DFT results

With GGA-PBEsol, we obtain for orthorhombic HfNbSi4Ti2 (Pmmm) a formation energy of -0.5 eV per atom.
Calculations on rhombohedral CNNbSi (R3m) with PET-OMat-S (machine-learned potential) yield a formation energy of -0.2 eV per atom.
With r²SCAN, we obtain for trigonal BrClCuLi (P3m1) a formation energy of -1.2 eV per atom.
Calculations on rhombohedral BInNSb (R3m) with r²SCAN (remark: doubtful: it includes the strain energy of another functional's geometry) yield a formation energy of 0.0 eV per atom.
Calculations on tetragonal AgB2CoTb (I-4m2) with r²SCAN (remark: doubtful: it includes the strain energy of another functional's geometry) yield a formation energy of -0.1 eV per atom.
With DFT-LDA, we obtain for trigonal GeSSe (P3m1) a formation energy of -0.2 eV per atom.
Calculations on KLaSn2O6 (P4/mmm) with r²SCAN yield a formation energy of -2.4 eV per atom.
With DFT-LDA, we obtain for hexagonal AlB5N3P3 (P-6m2) (remark: doubtful: it includes the strain energy of another functional's geometry) a formation energy of -0.1 eV per atom.
With PET-OMAD-S (machine-learned potential), we obtain for hexagonal AgAuLi2Sn2 (P-6m2) a formation energy of -0.4 eV per atom.
Calculations on tetragonal MnO6Sr2V (P4/mmm) with GGA-PBEsol yield a formation energy of -2.7 eV per atom.
Calculations on Ta2I (C2/m) with GGA-PBE (remark: doubtful: it includes the strain energy of another functional's geometry) yield a formation energy of 0.5 eV per atom.
Calculations on monoclinic Br4CaZn (P2/m) with rev-vdW-DF2 yield a formation energy of -1.7 eV per atom.